Computed values

ZnSe (F-43m) with Al on 3.12% of the Zn sites (6.9×10²⁰ cm⁻³) (periodic array of neutral dopants, at the undoped r2SCAN lattice, no spin-orbit coupling) was studied in TASK on r²SCAN geometries (remark: not checked against measurements), where its electron–dopant scattering potential (rms matrix element × cell volume) for states 0.55 Å⁻¹ apart and 1.38 eV from the band edge equals 24 eV Å³.
Within B3LYP-D4/C-PCM, the second transition state in the aqueous cleavage of the Si-O bond of Si(OSiH3)(OH)2-OSiH3 (a cluster model of SiO2) by F⁻ (no further explicit waters, etchant at 1 mol/L, associative path; at this point: Si-O breaks) is found to have a Si–O(leaving group) distance of 2.449 Å and a magnitude of the imaginary vibrational frequency of 112 cm^-1.
the second intermediate in the aqueous cleavage of the Ge-N bond of GeF3-NHGe(OH)3 (a cluster model of the oxidised surface of a nitride of Ge) by F⁻ (3 further explicit waters, etchant at 1 mol/L, associative path; at this point: adduct) was studied in ωB97M-V/SMD//B3LYP-D4, where its WBI(Ge–N_leaving) equals 0.65, its intrinsic atomic orbital partial charge on the central germanium atom equals 1.80 e, its IAO atomic charge on the departing N atom equals -1.07 e and its Ge–O Wiberg index for the newly created bond equals 0.39.
The La-H pair (La_Hf–H_i) in monoclinic HfO2 (q = 0) was studied in DFT-r2SCAN, where its Bader charge of one O atom 1.3 Å from the defect center equals -1.34 e, its Bader charge of one O atom 2.0 Å from the defect center equals -1.34 e, its Bader charge of one O atom 2.2 Å from the defect center equals -1.29 e, its Bader charge of one O atom 2.3 Å from the defect center equals -1.35 e, its Bader charge of one O atom 2.6 Å from the defect center equals -1.32 e and its Bader charge of one Hf atom 2.6 Å from the defect center equals 2.62 e.
Within DFT-HSE06, a regular Si-Si bond with added F near the interface of SiO2 on Si(001) (model 2) (1.9 Å into the Si from interface 1) (remark: one site in one model; a metastable level; the passivant doesn't stay bonded at the defect; the defect moves or rebonds away from this site; its rebonding leaves an atom further out short of a bond; this method missed its lab check) is found to have an E(0/-1) − E_V, with E_V of Si of 0.84 eV.
Substitutional S in Ge (minimum-energy configuration at every charge state) was studied in DFT-r2SCAN, where its relaxation volume in charge state +2 with the Fermi level at the valence band maximum equals 5.0 Å^3, its ΔV_rel (q = +2, E_F = E_C) equals 19.9 Å^3, its sensitivity of the defect formation energy to biaxial tensile strain in the (001) plane, charge state +2, electron chemical potential at the VBM equals -29 meV/% and its dE^f/dε under [110] uniaxial tension, charge state +2, E_F = E_V equals -14 meV/%.
Within LAK on r²SCAN geometries, a Ga atom (bonded to 5 O; 3.78 Å from the defect) at an O vacancy holding two H (charge 0; as two H on metals; the missing O was bonded to 3 Ga; nearest metals Ga at 1.8 Å, Ga at 1.9 Å, Ga at 2.0 Å, Ga at 2.8 Å and Ga at 3.2 Å) in amorphous Ga2O3 (a-Ga2O3) (remark: such values missed their lab check; a learned potential made the glass) is found to have a ⁷¹Ga quadrupolar coupling constant C_Q of -15.8 MHz.
Within PBEsol + Landauer transport, Mn substituting for Si at the (011) twin boundary in MnP-type NiSi (3.01 solute atoms per nm²) (remark: the same calculation in r2SCAN missed its lab check on pure metals' clean boundaries; the solute hardly binds there; the solute's site lies off the boundary plane; the solute changed the boundary's structure; what a magnetic solute adds depends strongly on the functional; may not be converged) is found to have a specific resistance of the spin-up channel of 4.90 fΩ m² and a specific resistance for spin-down electrons of 4.12 fΩ m².